First-principles data

zirconium diselenide (ZrSe2), two-dimensional crystal by HSE06@PBE -> electron affinity (EA) 5.12 eV
Ba3O2Se (P-3m1) by DFT (PBEsol) (remark: without LO-TO splitting) -> maximum zone-center phonon frequency (no LO-TO splitting) 340 cm⁻¹
ordered GaTe0.5Se0.5 (R3m), (0001)-plane biaxial strain: -1.5% by PBEsol+D3 -> mean atomic volume 26.4 Å^3/atom
Mg3CdZn2Se6 (P3m1) by DFT (PBEsol) -> hole conductivity effective mass (directional harmonic mean) 0.440 m_0